First-principles data

At the GLLB-SC level, GaAl3AsSb3 [Cm] (+2% biaxial strain in the (100) plane) shows an effective mass of electrons of 0.08 m_e.

At the MACE-MPA-0 (machine-learned potential) level, Hg-1223 (HgBa2Ca2Cu3O8) (under uniaxial strain of +2.4% in the [100] direction) shows a ΔE vs. the undeformed cell of 3.824 meV atom⁻¹ and a σ_uniaxial (tensile > 0) of 3.259 GPa.